First-principles data

| formula | space group | case | functional | remark | CBM depth below vacuum [eV] | measured |
|---|---|---|---|---|---|---|
| (11$\bar{2}$0) ordered MgS$_{0.5}$Se$_{0.5}$ surface | R3m | 8.3 Å thick layer | HSE06@PBE | - | 3.09 | - |
| aluminium monoselenide (AlSe) | C2/m | 2D sheet, 1-layer-thick film | rev-vdW-DF2 | - | 3.70 | - |
| WMoSTe$_3$ | Pmc2$_1$ | 2D sheet, 2L | vdW-DF-C09 | doubtful | 3.77 | - |
| 2H-WTe2 | P63/mmc | sheet, 1 layer | rev-vdW-DF2 | - | 3.78 | - |
| SnGeO2 | - | sheet | r2SCAN meta-GGA | - | 2.76 | - |
| (010) YGaAl$_2$N$_4$ surface | C2/m | 7.7 Å thick layer | r2SCAN meta-GGA | - | 4.12 | - |
| TaWN2 | P3m1 | (11-20) surface, 6.1 Å film | r2SCAN meta-GGA | - | 3.79 | - |
| PbSO3 | P21/m | (010) surface, 8.0 Å film | DFT (PBE) | - | 3.42 | - |
| ordered Hf$_{0.75}$Zr$_{0.25}$Se$_2$ | C2/m | 2D sheet, 1-layer-thick film | r2SCAN+D3(BJ) | - | 5.00 | - |
| (110) ordered Mg$_{0.5}$Cd$_{0.5}$Te surface | I$\bar{4}$2d | 9.1 Å thick layer | DFT (PBEsol) | - | 3.64 | - |
| (11$\bar{2}$0) CuPt-ordered Ga$_{0.5}$Al$_{0.5}$As surface | R3m | 12.1 Å thick layer | PBE+D3 | - | 4.19 | - |
| InGaAs2 | P3m1 | (11-20) surface, 8.3 Å film | LAK | - | 3.68 | - |
| SnGe | F-43m | (110) surface, 8.6 Å film, hydrogen-capped | PBE+D3(BJ) | - | 3.80 | - |
| (010) In$_3$P$_2$As surface | Imm2 | 18.9 Å thick layer | DFT-LDA | - | 4.67 | - |
| Pt$_4$SeS$_3$Te$_4$ | - | 2D sheet | DFT (PBE) | doubtful | 5.15 | - |
| wurtzite AlN | P63mc | (11-20) surface, 7.8 Å film | r2SCAN+D4 | - | 2.51 | AlN (wurtzite, P63mc): electron affinity 1.9 eV (298 K) |